First-principles data

Within r²SCAN, AlCr2Mn3 (P4/mmm, #123) (+3% equibiaxial strain in (001), other strain components zero) is found to have a density of states within about 0.2 eV of the Fermi level of 0.498 states/eV per atom, an energy relative to the unstrained cell of 36.58 meV/atom and a mean in-plane stress, positive in tension of 16.27 GPa.